First-principles data

formula & space group & method & average interband contribution to Im(ε) in the 800–2500 nm range \\
\hline
Sr2AgAu6Ga & C2/m & r²SCAN & 33 \\
NdAg2Si2 & I4/mmm & r²SCAN & 25 \\
ZrTi2Ga5 & I4/mmm & r²SCAN & 26 \\
NdNiAl & P-62m & r²SCAN & 42 \\
MgCu4ZnAl2 & P4/mmm & r²SCAN & 8.3 \\
Rb3Pb4F12 & Im-3 & r²SCAN & 0.09 \\
Ni3ZnB2 & C2/m & r²SCAN & 34 \\
SrMgSn3 & I-4m2 & r²SCAN & 29 \\
Sr2CaN & Immm & r2SCAN+rVV10 & 6.7 \\
Ta7V6 & R-3m & r²SCAN & 51 \\
ordered Sr0.5Ca0.5La & R3m & r²SCAN & 33 \\
ZrRhGa4 & Cmcm & r²SCAN & 36 \\
Hf3IrPd2Al3 & P-62m & r²SCAN & 29 \\
Tl3YSn2Se6 & C2/m & r2SCAN+rVV10 & 3.9 \\
Th3Ni2B2C3 & I4/mmm & r²SCAN & 15 \\
ZrPd6Au & P4/mmm & r²SCAN & 34 \\
TaW5 & Cmmm & r²SCAN & 32 \\
La4GeTeSe2 & P2/m & r2SCAN+rVV10 & 5.3 \\
Li5Pd6Ge & Cmmm & r²SCAN & 42 \\
Ca2Rh5ZnSi2 & P4/mbm & r²SCAN & 32 \\
Pd3Au4Zn & C2/m & r²SCAN & 44 \\
Ti2Pd3Cu2 & C2/m & r²SCAN & 36 \\
gamma-TiAl & - & r²SCAN & 28 \\
La3SiN & Pnma & r2SCAN+rVV10 & 22 \\
PdCu8 & I4/mmm & r²SCAN & 31 \\
C14 Laves phase ZrFe2 & - & r²SCAN & 39 \\
CuAu2GeSe4 & I-4 & r²SCAN & 9.9 \\
TiFe2Ir & P4/mmm & r²SCAN & 41 \\
Rh3Sn2 & P-3m1 & r²SCAN & 26 \\
HfRhAl & Pnma & r²SCAN & 35 \\
La3AgIn2 & P4/mmm & r²SCAN & 35 \\
CaY2ZrAs4 & P2/m & r²SCAN & 9.1 \\